Simulation summary

Formula; Space group; System; Functional; Remark; Surface energy γ [J m-2]
Ti9O2N4; P-3c1; (01-14) surface; r²SCAN; -; 2.31
ScZrGe4; Amm2; (001) surface; r²SCAN; -; 1.44
rock-salt PbPo; -; (100) surface; r²SCAN; -; 0.21
Sc4HgS2; Cmcm; (131) surface; r²SCAN+rVV10; -; 1.30
MgAl10O16; R3m; (10-14) surface; r²SCAN; may be polar; 1.88
Y2Sc3Rh2; C2/m; (20-1) surface; r²SCAN; -; 1.12
ZrTi7O16; P1; (01-1) surface; r²SCAN; -; 1.15
YMg8Cu4; I4/mmm; (111) surface; r²SCAN; -; 1.01
Sr2PtTiO6; I4/m; (121) surface; r²SCAN; -; 1.46
Sc15OsMo8O48; Fmm2; (010) surface; r²SCAN; -; 0.96
Mg2NbN3; Cc; (111) surface; r²SCAN; -; 1.78
K4(CO3)2·3H2O; C2/c; (110) surface; r²SCAN; -; 0.33
full-Heusler Ru2VGe; -; (111) surface; r²SCAN; -; 2.24
La2(SeO3)3; Pnma; (001) surface; r²SCAN; -; 0.38
Fe7(BP4O16)(PO4)4; P1; (10-2) surface; r²SCAN+U; perhaps lowered by a distortion; 0.57
Ni2Si3; P6_3/mmc; (10-10) surface, spin polarization neglected; r²SCAN; -; 1.60
AgAuSe; C2/m; (011) surface; r²SCAN; -; 0.30
Ca3Pd7B2; R-3m; (10-11) surface; r²SCAN; -; 1.35
Ti2MoB2; P4/mbm; (201) surface; r²SCAN; -; 2.85
orthorhombic NdNiO3; -; (121) surface; r²SCAN; -; 1.37
HfVTc; Imma; (121) surface; r²SCAN; -; 2.90
ThWB4; Cmmm; (221) surface; r²SCAN+rVV10; -; 2.65
Ta4Ni2C; Fd-3m; (211) surface, spin polarization neglected; r²SCAN; -; 3.11
Hf6Rh7Ga16; Fm-3m; (100) surface; r²SCAN; -; 1.65